Calculated properties

Crystal & Symmetry & Case & Method & Remark & Result \\
\hline
monoclinic HfO₂ & P2₁/c, No. 14 & sodium replacing hafnium (Na_{Hf}), charge -2, spin 1/2, about C1 symmetry, nucleus: Hf with 7 O at 2.04 to 2.26 Å, 4.01 Å from the atom with the most spin & DFT-HSE06 & this charge is never the stable one & net spin on the atom (in its Voronoi cell) 0.007 electrons; net p spin on the atom (in its PAW sphere) 0.001 electrons; net d spin on the atom (in its PAW sphere) 0.004 electrons \\
hafnon (HfSiO₄) & - & boron replacing silicon (B_{Si}), charge 0, spin 1/2, about Cs symmetry, nucleus: Hf with 8 O at 2.11 to 2.33 Å, 3.94 Å from the atom with the most spin & DD-PBE0 on HSE06 geometries & - & net spin on the atom (in its Voronoi cell) 0.000 electrons \\
4H-SiC & P6₃mc, No. 186 & magnesium replacing silicon (Mg_{Si}), 4H polytype, charge -1, spin 1/2, on the quasi-cubic site of Si, about Cs symmetry, nucleus: Si with 4 C at 1.86 to 1.89 Å, 1.86 Å from the atom with the most spin & DD-PBE0 on HSE06 geometries & - & net spin on the atom (in its Voronoi cell) 0.005 electrons \\
Si & - & nitrogen-platinum pair (N_{Si}–Pt_{Si}), charge 0, spin 1/2, about C1 symmetry, nucleus: Pt with 3 Si at 2.33 to 2.37 Å and 1 N at 2.48 Å, part of the defect and with the most spin & DFT-HSE06 & this charge is never the stable one & net spin on the atom (in its Voronoi cell) 0.261 electrons; net s spin on the atom (in its PAW sphere) -0.001 electrons; net p spin on the atom (in its PAW sphere) 0.025 electrons; net d spin on the atom (in its PAW sphere) 0.090 electrons \\
monoclinic InGaZnO₄ & P2/m, No. 10 & fluorine-fluorine pair (Fᵢ–Fᵢ), Ga and Zn ordered in rows, charge -1, spin 1/2, about Cs symmetry, nucleus: Zn with 6 O at 2.00 to 2.29 Å, 2.24 Å from the atom with the most spin & DD-PBE0 on HSE06 geometries & this charge is never the stable one & net spin on the atom (in its Voronoi cell) 0.006 electrons \\
rutile SnO₂ & - & oxygen–tin divacancy (V_{O}–V_{Sn}), charge -1, spin 1/2, about C1 symmetry, nucleus: Sn with 6 O at 1.97 to 2.10 Å, 3.82 Å from the atom with the most spin & DD-PBE0 on HSE06 geometries & - & net spin on the atom (in its Voronoi cell) 0.000 electrons \\
low quartz (SiO₂) & - & oxygen-oxygen pair (Oᵢ–Oᵢ), charge +1, spin 1/2, about C2 symmetry, nucleus: Si with 4 O at 1.59 to 1.64 Å, 2.83 Å from the atom with the most spin, mean of 2 alike & DD-PBE0 on HSE06 geometries & - & net spin on the atom (in its Voronoi cell) 0.000 electrons \\
baddeleyite (ZrO₂) & - & zirconium self-interstitial (Zrᵢ), charge +3, spin 1/2, about C1 symmetry, nucleus: Zr with 7 O at 2.01 to 2.36 Å and 1 Zr at 2.57 Å, 2.57 Å from the atom with the most spin & PBEsol on HSE06 geometries & - & net spin on the atom (in its Voronoi cell) 0.299 electrons \\